rev-vdW-DF2 run on SnZnS2 in R3m, +1.5% biaxial strain in the (0001) plane finished: strain-induced change in total energy = 3.585 meV per atom, average in-plane normal stress (+ tensile, − compressive) = 1.558 GPa
PBEsol run on Zn3MgTe4 in P-43m, +1.5% biaxial strain in the (110) plane finished: strain-induced change in total energy = 3.349 meV per atom, average in-plane normal stress (+ tensile, − compressive) = 1.216 GPa